First-principles data

Hafnium substituting for niobium (Hf$_{\mathrm{Nb}}$) (next to 2 C and 4 N) in TiNb$_3$C$_2$N$_2$ (I4/mmm) (1/12 substitution) was studied in r2SCAN meta-GGA (remark: doubtful), where its substitutional energy equals -1.43 eV.
Gallium substituting for manganese (Ga$_{\mathrm{Mn}}$) in a sheet of VMn$_3$Te$_8$ (1/9 substitution) was studied in r2SCAN+rVV10 (remark: doubtful: it includes the strain energy of another functional's geometry), where its substitutional energy equals 1.03 eV.
the (0001) In$_2$Te surface (P$\bar{3}$m1) (slab thickness = 5.5 Å) was studied in r2SCAN+SOC, where its surface energy equals 0.27 J/m^2.
Within DFT (PBEsol), Fr$_3$CuAg$_2$Sb$_2$ (C2/m) is found to have an enthalpy of formation of -0.21 eV/atom.
the (100) YAgS$_2$ surface (P2/m) (slab thickness = 19.4 Å) was studied in r2SCAN meta-GGA, where its conduction band minimum below the vacuum level equals 2.80 eV.
YNbAsO (P4/nmm) was studied in SevenNet-0 (machine-learned potential), where its average volume per atom equals 18.0 Å^3/atom.
Within SevenNet-0 (machine-learned potential), neutral hydrogen at an interstitial site (H$_{\mathrm{i}}$) in Ba$_2$YAg$_3$Bi$_4$ (P$\bar{4}$m2) (30-atom host supercell, chemical potentials taken from the elemental phases) (remark: doubtful: it relaxed to a cell whose proportions differ from the given one's by over 8%) is found to have a formation enthalpy of -0.39 eV.
Cu$_8$AgPd$_5$In$_6$Sn$_4$ (Pm) was studied in DFT (PBEsol), where its enthalpy of formation equals -0.04 eV/atom.
Ti$_4$NiAl$_7$ (Immm) was studied in DFT (PBEsol), where its θ$_D$ from elastic constants equals 603.8 K.
Within HSE06 hybrid DFT, the (100) GeSiCSn surface (Pmm2) (slab thickness = 9.0 Å) is found to have a work function φ of 4.65 eV.
As substituting for P in Rb2K2HgP2 (R-3m) (1 in 8) was studied in HSE06 hybrid DFT (remark: doubtful: it includes the strain energy of another functional's geometry), where its substitutional energy equals -0.33 eV.
Within HSE06 hybrid DFT, the (101) CrIr surface (P4/mmm) (slab thickness = 8.6 Å) is found to have a theoretical band gap of 0.00 eV.
the (001) BaAgInP$_2$ surface (C2/m) (slab thickness = 9.1 Å) was studied in HSE06 hybrid DFT, where its mean nearest-neighbour (NN) spacing equals 2.661 Å, its separation of the film's two opposite outermost atomic planes equals 6.222 Å and its min. internuclear distance equals 2.522 Å.
CaMgGa$_2$ (Fm$\bar{3}$m) was studied in DFT (PBEsol), where its enthalpy of formation equals -0.34 eV/atom.
HfPtSi (P2$_1$/m) was studied in r2SCAN+SOC, where its density of electronic states g(E) within roughly 0.4 eV on either side of the Fermi level equals 0.252 states/eV per atom.
Cs$_2$VF$_4$ (I4/mmm) was studied in DD-RSH-CAM (remark: not the ground state), where its theoretical max. energy gap near E$_F$ equals 6.526 eV, its theoretical energy of the lowest unoccupied state relative to the highest occupied state equals 6.526 eV and its maximum spin magnetic moment on a single atom equals 2.494 Bohr magnetons.
Within HISS, the (100) Ga$_2$Al$_3$Sb$_5$ surface (I$\bar{4}$m2) (slab thickness = 6.5 Å) is found to have a theoretical minimum direct band gap of 1.218 eV.
Within DFT-LDA, a neutral nickel-on-cobalt antisite defect (Ni$_{\mathrm{Co}}$) in CoNiW$_2$P$_4$ (P$\bar{3}$m1) (32-atom host supercell, chemical potentials taken from the elemental phases) (remark: doubtful: it includes the strain energy of another functional's geometry) is found to have a formation enthalpy of 0.28 eV.
Within r2SCAN meta-GGA, a neutral carbon vacancy defect (Vac$_{\mathrm{C}}$) (3-fold site) in Hf$_6$C$_5$ (R$\bar{3}$m) (C-rich case, periodic cell with 33 atoms) is found to have a formation enthalpy of 2.76 eV.
Within r2SCAN+D4, the (11$\bar{2}$0) Cd$_3$Zn$_2$SSe$_4$ surface (R3m) (slab thickness = 8.3 Å) is found to have a conduction band minimum below the vacuum level of 4.03 eV.
Within DD-r2SCANH, Pd substituting for Rh in AgRhF4 (P21/c) (1 in 4) is found to have a cell spin magnetic moment of 1 Bohr magnetons and a maximum spin magnetic moment on a single atom of 0.830 Bohr magnetons.
Within DFT (PBEsol), the (100) surface of Gd2CuO4 (I4/mmm) (7.7 Å film) is found to have a surface energy of 1.26 J/m^2.
the (010) In$_2$Al$_2$PSb$_3$ surface (Cm) (slab thickness = 6.6 Å) was studied in HSEsol, where its theoretical minimum direct band gap equals 0.856 eV.
YB (Cmcm) was studied in DFT (PBEsol), where its density of electronic states g(E) within roughly 0.2 eV on either side of the Fermi level equals 0.670 states/eV per atom and its ⟨v$_F$⟩ equals 4.162 10⁵ m/s.
Within WC, LaPtGe$_3$ (I4mm) is found to have a density of electronic states g(E) within roughly 0.2 eV on either side of the Fermi level of 0.270 states/eV per atom.
Within OFR2, the (001) SrIr$_4$Ga$_2$Ge$_4$ surface (I$\bar{4}$2m) (slab thickness = 13.4 Å) is found to have a density of electronic states g(E) within roughly 0.2 eV on either side of the Fermi level of 0.374 states/eV per atom.
InSn (P-6m2) was studied in DFT (PBEsol), where its cell parameter a equals 3.238 Å, its c equals 5.717 Å, its density equals 7.469 g/cm3, its mean nearest-neighbour (NN) spacing equals 3.238 Å and its min. internuclear distance equals 3.238 Å.
Zr2Ge (P4/nmm) was studied in BEEF-vdW, where its enthalpy of formation equals -0.63 eV/atom.
Within r2SCAN meta-GGA, Mg2GaGe (P21/m) is found to have a cell parameter a of 5.226 Å, a b lattice parameter of 3.982 Å and a c of 7.816 Å.
A neutral Mo vacancy in MoVSe4 (P-6m2) (24-atom cell) was studied in rVV10, where its density of electronic states g(E) within roughly 0.4 eV on either side of the Fermi level equals 0.589 states/eV per atom, its near-E$_F$ spin polarization equals -10.74 %, its cell spin magnetic moment equals 4.02 Bohr magnetons and its maximum spin magnetic moment on a single atom equals 0.878 Bohr magnetons.
Within HSE06 hybrid DFT, the (001) Ca$_3$Ga$_4$Si$_2$ surface (C2/m) (slab thickness = 16.5 Å) is found to have a density of electronic states g(E) within roughly 0.2 eV on either side of the Fermi level of 0.192 states/eV per atom.
the (010) Sc$_2$Ge$_2$Se$_5$ surface (Cm) (slab thickness = 5.5 Å) was studied in r2SCAN meta-GGA, where its ionisation energy equals 5.33 eV.